Compound  Symmetry  Case  Theory  Remark  Result
Au3AsSe4  P-43m  on the lattice of Ag3AsSe4  HSEsol  -  calculated band-gap energy 0.0 eV
Hf3Ru2Pt  P4/mmm, tetragonal  -  PBEsol  without LO-TO splitting  highest phonon wavenumber at q = 0 (without LO–TO splitting) 189 cm-1
NaSrAt3  P63/mmc  at 3 GPa  RS-DDH  -  calculated band-gap energy 2.9 eV
Cd3PBrI2  Pm, monoclinic  -  DSH  -  calculated direct band gap 2.877 eV
VSTe  P3m1, trigonal  in the unit cell of SnSTe  rVV10  -  lowest q = 0 optical phonon frequency ν_opt (minus sign if imaginary) 12.39 cm-1
InAlSe3  R3c, rhombohedral  -  PBEsol  -  mean atomic volume 23 Å³ per atom
VRh7  Fm-3m, cubic  -  PET-OMat-S (machine-learned potential)  without LO-TO splitting  highest phonon wavenumber at q = 0 (without LO–TO splitting) 247 cm-1
Al2In2N2PAs  Pmm2, orthorhombic  -  MACE-MPA-0 (machine-learned potential)  doubtful: it relaxed to a cell whose proportions differ from the given one's by over 8%  mean atomic volume 18 Å³ per atom